Formula, Space group, Case, Theory, Remark, Result
Mg2Zn3O5, R-3m, -, PET-MAD-S 1.6 (machine-learned potential), -, mean κ_lat (T = 300 K) 7.703 W/m·K; phonon thermal conductivity perpendicular to the c-axis at 300 K 8.635 W/m·K; c-axis phonon thermal conductivity κph at T = 300 K 5.839 W/m·K; orientation-averaged phonon thermal conductivity at 300 K for isotopically pure material 7.849 W/m·K
Zn4SSeTe2, P3m1, -, GGA-PBEsol, -, formation energy from the elements -0.52 eV atom⁻¹
Ga3Al2P2N3, R3m, -, PET-MAD-S 1.6 (machine-learned potential), -, GH 70.44 GPa; isotropic Young's modulus in the Voigt–Reuss–Hill (VRH) scheme 178.2 GPa; single-crystal elastic constant C11 214.7 GPa; single-crystal elastic constant C12 63.28 GPa; single-crystal elastic constant C13 75.36 GPa; single-crystal elastic constant C33 295.5 GPa
CsSrInI6, P312, -, vdW-DF3-opt2, doubtful: it relaxed to a cell whose proportions differ from the given one's by over 8%, me* 0.55 m_e
InGa3P3As, R3m, -, CHGNet 0.3.0+D3(BJ) (machine-learned potential), -, lowest optical phonon frequency at Γ (imaginary shown as negative) 21.04 cm⁻¹
Sc2RuNi, P4/mmm, at 10 GPa, WC, doubtful, average Fermi velocity 3.951 10⁵ m/s
BaZnH2O2At2, Cm, -, HSE, -, formation energy from the elements -1.52 eV atom⁻¹
YPSe4, P-1, at 1.5 GPa, HSEsol, -, theoretical energy gap 1.88 eV